At the HSE level, La on Hf's site next to Zr on Hf's site in monoclinic HfO2 in P21/c (net spin 3 μB at charge +2 and 2 μB at charge +1) (remark: the host also self-traps holes; such energies were too low in their lab check) shows a vertical absorption energy for exciting a valence band electron to the defect at charge +2 of 1.49 eV.